DFT results

RbKSrCaSb2 (Pmm2) / DFT-LDA (remark: doubtful: it includes the strain energy of another functional's geometry) / mixing energy relative to RbKCa₂Sb₂ and RbKSr₂Sb₂ in the P4mm structure: 10.29 meV/atom
WC-type niobium nitride / GGA-PBEsol (remark: doubtful) / bulk resistivity at room temperature: 30.6 micro-ohm cm; vs experimental value: NbN (phase not stated): resistivity 60 μΩ cm (300 K, prepared by powder nitridation)